| compound | functional | remark | result |
|---|---|---|---|
| Bi12SiO20(100)/CaMoO4(001) heterojunction | r2SCAN+rVV10 with HSE06 band edges | - | valence offset (film less substrate) 1.02 eV; conduction offset (film less substrate) -0.430 eV |
| β-Ga1.75In0.25O3/β-In0.25Al0.75GaO3 heterojunction (substrate: β-Ga2O3(001)) | a dielectric-dependent hybrid + spin-orbit coupling | this method failed a lab check: barrier for holes | hole barrier from the first layer into the second 0.0362 eV |
| ZnTe(110)/NiO(100) heterojunction, lattice match 2 | r2SCAN+rVV10 with HSE06 band edges | - | valence offset (film less substrate) 0.416 eV; conduction offset (film less substrate) -2.18 eV |
| cubic BN(110)/cubic LaAlO3(100) heterojunction, lattice match 2 | r2SCAN+rVV10 with HSE06 band edges | - | valence offset (film less substrate) 1.30 eV; conduction offset (film less substrate) 2.23 eV |
| Zr(0001)/tetragonal HfO2(101), lattice match 3 | r2SCAN+rVV10 | - | shortest distance across 2.13 Å; interface dipole 0.976 eV |
| Ir(111)/YVO4(110) (zircon type) stack | r2SCAN+rVV10 with HSE06 band edges | - | electron barrier 0.718 eV |
| F-43m ScNiSb(110) on Pbam PbZrO3(100), fit 2 | r2SCAN+rVV10 | - | work of separation 0.811 J/m²; shortest distance across 2.01 Å; interface dipole 0.309 eV |
| In0.6875Ga0.3125As/CdS0.375Se0.625 on InP(110) | HSE06 + spin-orbit coupling | this method failed a lab check: barrier for electrons | electron barrier from the first layer into the second 0.0877 eV |